First-principles data

HSE06 predicts that zirconium incorporated on the silicon sublattice (Zr_Si) in alpha-quartz silicon dioxide (P3221, no. 154) (charge -1, spin 1/2, about C2 symmetry, nucleus: O with 1 Si at 1.58 Å and 1 Zr at 2.00 Å, 2.0 Å from the atom with the most spin, mean of 2 alike) (remark: a lower, rearranged state exists) has a principal component of A(¹⁷O) with the smallest absolute value of 1.70 MHz, an oxygen-17 hyperfine interaction tensor eigenvalue with the middle absolute value of 2.75 MHz, a ¹⁷O principal hyperfine coupling constant (largest in magnitude) of -10.2 MHz and a core spin-polarisation contribution to A_iso(¹⁷O) of 2.46 MHz. DLPNO-CCSD(T)/CBS//B3LYP-D4 plus ωB97M-V/SMD solvation predicts that the aqueous reaction HF + H4O7Si4 (SMILES O[Si]12O[SiH]3O[SiH](O[SiH](O3)O1)O2) → H3FO6Si4 (SMILES F[Si]12O[SiH]3O[SiH](O[SiH](O3)O1)O2) + H2O (undissociated molecules at 1 mol/L in pure water, no explicit solvent) (remark: checked against only a few measurements; the continuum hydrates HF too weakly) has a G(products) − G(reactants) at 25 °C of -19.1 kJ mol⁻¹. ωB97M(2)//PBE0-D3(BJ) predicts that the gas-phase reaction Ti(OMe)3(OiPr) → Ti(OH)(OMe)3 + propene (remark: not checked against measurements) has an enthalpy of reaction at 298 K of 74.5 kJ mol⁻¹. rev-vdW-DF2 predicts that SiF3 adsorbed on CsCl-type RuSi(110) with Ru/Si termination has a q_Bader(ads) of -0.08 e, an adsorption-induced work function change at a coverage of one adsorbate per 0.97 nm² of 0.79 eV and a largest harmonic frequency of the adsorbed species of 856 cm-1.